compound, symmetry, case, lab value, functional, result
B₂AlN₃, "I4̄m2, tetragonal", -, -, PBE, lattice parameter a 2.723 Å; lattice parameter c 11.97 Å; D_calc 3.393 g/cc; average nearest-neighbour interatomic distance 1.655 Å; shortest interatomic distance 1.617 Å
Ta₂Nb₃N₅, "Amm2, orthorhombic", "C_N (site 1 of 3), dopant: C, 10%", -, PBE, lattice parameter a 2.884 Å; b-axis lattice constant 14.82 Å; lattice parameter c 5.141 Å; average distance from the dopant site to its 6 nearest neighbors 2.234 Å; relative variation of the volume per atom 0.448 %
WO3, P4/nmm, "Nb substituting for W, under -1% of biaxial strain in the (001) plane, 1 in 8", -, PBEsol, lattice parameter a 5.284 Å; lattice parameter c 3.979 Å; average distance from the dopant site to its 5 nearest neighbors 1.911 Å; relative variation of the volume per atom 0.561 %
AlBNP, "P6̄m2, hexagonal", -, -, PBE+D3(BJ), lattice parameter a 3.163 Å; lattice parameter c 6.483 Å
MgZnO₂, "Cm, monoclinic", -2% biaxial strain in the (101̄0) plane, -, PBE, lattice parameter a 5.831 Å; b-axis lattice constant 3.234 Å; lattice parameter c 5.103 Å
YVO4, I41/amd, "Hf substituting for V, 1 in 6", -, PBEsol, lattice parameter a 7.128 Å; lattice parameter c 6.350 Å; average distance from the dopant site to its 4 nearest neighbors 1.927 Å; relative variation of the volume per atom 2.713 %
MoSi3C4, P3m1, "Al substituting for Si (site 3 of 3), 1 in 12", -, r²SCAN, lattice parameter a 3.119 Å; lattice parameter c 10.54 Å; average distance from the dopant site to its 4 nearest neighbors 1.987 Å; relative variation of the volume per atom 0.932 %
HgZn4S5, Cm, -, -, PBEsol, lattice parameter a 6.666 Å; b-axis lattice constant 3.848 Å; lattice parameter c 16.04 Å
Hf2CN, P4/mmm, -, -, PBE, lattice parameter a 3.248 Å; lattice parameter c 4.586 Å
Ti₂CrN₃, "P3̄m1, trigonal", "W_Cr, site fraction 1/4", -, PBEsol, lattice parameter a 2.964 Å; lattice parameter c 7.205 Å; average distance from the dopant site to its 6 nearest neighbors 2.101 Å; relative variation of the volume per atom 1.628 %
Nb₄AsP₃, "Cm, monoclinic", -, -, PBE, lattice parameter a 11.99 Å; b-axis lattice constant 3.363 Å; lattice parameter c 6.792 Å
TiN, "I4/mmm, tetragonal", -, "TiN (B1, Fm-3m): density = 5.432 g/cm³ (calculated from lattice constant)", PBE, lattice parameter a 3.004 Å; lattice parameter c 4.251 Å; D_calc 5.356 g/cc; average nearest-neighbour interatomic distance 2.124 Å; mean separation ⟨d⟩ between titanium and its 6 closest neighbors 2.125 Å
Ti3W3C5, Cm, -, -, PBEsol, lattice parameter a 5.258 Å; b-axis lattice constant 9.084 Å; lattice parameter c 5.282 Å
TiS, "P6₃/mmc, hexagonal", "Mo_Ti, site fraction 1/18", -, r²SCAN, lattice parameter a 3.266 Å; lattice parameter c 6.403 Å; average distance from the dopant site to its 6 nearest neighbors 2.491 Å; relative variation of the volume per atom -0.217 %
MoSi2-type Ti₂Zn, -, "Cu_Zn, site fraction 1/9", -, PBEsol, lattice parameter a 2.948 Å; lattice parameter c 10.75 Å; average distance from the dopant site to its 12 nearest neighbors 2.784 Å; relative variation of the volume per atom -0.593 %
La₃AlO₆, "Cmc2₁, orthorhombic", -, -, r²SCAN, lattice parameter a 9.357 Å; b-axis lattice constant 11.77 Å; lattice parameter c 5.633 Å; D_calc 5.779 g/cc; average nearest-neighbour interatomic distance 2.063 Å; mean separation ⟨d⟩ between lanthanum and its 7 closest neighbors 2.514 Å
La₅YO₉, "R3, rhombohedral", "P_O (site 2 of 5), site fraction 1/18", -, PBE, lattice parameter a 6.885 Å; lattice parameter c 18.50 Å; average distance from the dopant site to its 4 nearest neighbors 2.742 Å; relative variation of the volume per atom 4.587 %
GeSb₂Se₂Te₂, "R3m, rhombohedral", -, -, rev-vdW-DF2, lattice parameter a 4.151 Å; lattice parameter c 40.05 Å
Ti₂NbN₃, "Pmmm, orthorhombic", -, -, r²SCAN, lattice parameter a 3.037 Å; b-axis lattice constant 4.308 Å; lattice parameter c 9.137 Å
ZrSn4S10, P-3m1, -, -, PBE+D3(BJ), lattice parameter a 3.660 Å; lattice parameter c 28.91 Å
K₃Mo₂O₇I, "P6₃/mmc, hexagonal", "vanadium dopant on a molybdenum site, site fraction 1/4", -, PBEsol, lattice parameter a 6.063 Å; lattice parameter c 15.65 Å; average distance from the dopant site to its 4 nearest neighbors 1.722 Å; relative variation of the volume per atom -1.372 %
MgTaNbO₆, "P4̄2₁m, tetragonal", "W_Nb, site fraction 1/4", -, r²SCAN, lattice parameter a 4.728 Å; lattice parameter c 9.168 Å; average distance from the dopant site to its 6 nearest neighbors 1.944 Å; relative variation of the volume per atom -0.163 %
BiSbSeTe₂, -, "As_Se in a sheet, site fraction 1/4", -, PBE, lattice parameter a 4.257 Å; b-axis lattice constant 7.429 Å; distance between the outermost atomic planes 7.219 Å; average distance from the dopant site to its 6 nearest neighbors 3.020 Å; per-atom area change ΔA/A_0 -0.598 %
Ta6CN5, Amm2, -, -, PBE, lattice parameter a 5.847 Å; b-axis lattice constant 9.135 Å; lattice parameter c 5.227 Å; D_calc 13.89 g/cc; average nearest-neighbour interatomic distance 2.091 Å; shortest interatomic distance 2.047 Å